DFT results

PBEsol run on Cu4PdZn5, (110)-oriented film, about 8 Å thick, with Mg for the outermost Zn finished: work function = 4.01 eV
r2SCAN+SOC run on hexagonal Ca3Ge2In3Ir (#189), (10-10) facet, 12.6 Å film finished: work function = 3.15 eV
HSE06 run on orthorhombic MnRh3Sc2 (#65), (100) facet, 4.4 Å film (remark: doubtful) finished: work function = 3.97 eV
LDA run on tetragonal TeTi (#129), 2D sheet, 3 layers finished: work function = 4.02 eV
PBEsol run on rhombohedral AgCu (#166), (11-20) facet, 5.5 Å film finished: work function = 4.36 eV
HSE06 run on tetragonal CrIr5V4 (#123), (110) facet, 7.6 Å film finished: work function = 4.91 eV
PBEsol run on Ca4ZnAl (P4/mmm), (110) surface, 13.0 Å film finished: work function = 3.04 eV
HISS run on rhombohedral Pd2Te3 (#167), (10-11) facet, 8.6 Å film finished: work function = 5.16 eV
r2SCAN run on monoclinic AlGe2V8 (#12), (100) facet, 10.8 Å film finished: work function = 4.05 eV
PBEsol run on Ag5La4Sr, (110)-oriented film, about 8 Å thick, with Zn for the outermost Ag finished: work function = 3.01 eV
r2SCAN run on tetragonal Mo4TaW5 (#123), (110) facet, 8.9 Å film finished: work function = 4.77 eV
PBEsol run on tetragonal BrEuO (#129), (100) facet, 9.9 Å film finished: work function = 5.21 eV
r2SCAN+SOC run on TaCu (P4/nmm), (101) surface, 10.4 Å film finished: work function = 4.56 eV
r2SCAN run on tetragonal GaRu2Sc3 (#123), (110) facet, 9.1 Å film finished: work function = 4.04 eV
mBEEF run on cubic Na (#229), (111) facet, 4.8 Å film (remark: doubtful: the k-mesh, or the interpolation on it, may be too coarse) finished: work function = 2.78 eV; vs experimental value: Na (Im-3m): work function = 2.8 eV (approximate)
r2SCAN+D3(BJ) run on tetragonal CaMg5Y4 (#123), (101) facet, 11.1 Å film finished: work function = 3.13 eV
PBEsol run on orthorhombic GeHfNi (#62), (010) facet, 3.8 Å film finished: work function = 4.42 eV
r2SCAN+SOC run on trigonal La3N2S (#164), (11-20) facet, 7.6 Å film finished: work function = 2.64 eV
r2SCAN run on rhombohedral BaCa2Mg2Sn2 (#166), (10-11) facet, 13.0 Å film finished: work function = 3.47 eV
r2SCAN run on orthorhombic Cu2ScSi (#63), (001) facet, 12.6 Å film finished: work function = 3.98 eV
r2SCAN run on delafossite CuGaO2 (R-3m), (10-10) surface, 6.0 Å film finished: work function = 6.00 eV
r2SCAN+D3(BJ) run on rhombohedral ClErH (#166), 2D sheet, 2 layers (remark: doubtful) finished: work function = 4.03 eV
r2SCAN run on monoclinic Bi3SbSc4 (#13), (010) facet, 8.3 Å film finished: work function = 4.10 eV
TM run on GeS2Sc3, (001)-oriented film, about 11 Å thick ({110} on the underlying cubic axes), with Al for the outermost Sc finished: work function = 4.54 eV
HSE12s run on Pd4PtRh, (001)-oriented film, about 13 Å thick (on the ordered crystal's own axes), with Ni for the outermost Pd (remark: doubtful) finished: work function = 4.30 eV
PBEsol run on orthorhombic PSeTi (#71), (100) facet, 10.0 Å film finished: work function = 4.76 eV
r2SCAN+rVV10 run on rhombohedral BaLaTe2 (#166), (11-20) facet, 11.6 Å film finished: work function = 2.37 eV
PBEsol run on TaCuZn2 (P4/mmm), (110) surface, 3.9 Å film finished: work function = 4.31 eV
LDA run on tetragonal BeGeSb2 (#122), (110) facet, 10.3 Å film finished: work function = 4.86 eV
r2SCAN+rVV10 run on tetragonal Al5Ni4Ru (#123), (110) facet, 8.2 Å film finished: work function = 4.88 eV
HSE06 run on Ca2PdIn (P4/mmm), (110) surface, 5.0 Å film finished: work function = 3.08 eV
r2SCAN run on tetragonal GaNiRuV (#119), (100) facet, 3.8 Å film finished: work function = 4.70 eV